SiO2 covered by Ga3Hf by r²SCAN with HSE06 band edges (remark: a learned potential made the glass; doubtful) => p-type barrier height 4.85 eV
ZrO2 covered by crystalline HfScN2, with 7 interfacial O atoms per nm² by r²SCAN with HSE06 band edges (remark: a learned potential made the glass; doubtful) => p-type barrier height 2.069 eV
Be0.7Ta0.3O1.45/4H-SiC insulator-semiconductor interface by r²SCAN with hybrid band edges (remark: a learned potential made the glass) => valence band discontinuity (barrier for holes) 2.676 eV
epitaxial BaO/Si (001) insulator-semiconductor interface, with 0 added O atoms by r²SCAN with HSE06 band edges (remark: this method failed its lab check) => valence band discontinuity (barrier for holes) 2.10 eV, CBM of the insulator above the VBM of the semiconductor 1.05 eV